DFT results

- pyrochlore lead metastannate: r2SCAN (remark: metallic, and in good metals electrons carry most of the heat) B/G ratio 2.35, longitudinal speed of sound 5.08 km s⁻¹, transverse acoustic velocity 2.65 km s⁻¹, mean sound velocity v$_{m}$ 2.96 km s⁻¹, Debye temperature T$_{D}$ 358 K, κ$_{L}$,min 0.95 W m⁻¹ K⁻¹
- Al1 La1 Mg1 (Imma, #74): r2SCAN (remark: metallic, and in good metals electrons carry most of the heat) B/G ratio 1.49, longitudinal speed of sound 4.84 km s⁻¹, transverse acoustic velocity 2.88 km s⁻¹, mean sound velocity v$_{m}$ 3.19 km s⁻¹, Debye temperature T$_{D}$ 325 K, κ$_{L}$,min 0.69 W m⁻¹ K⁻¹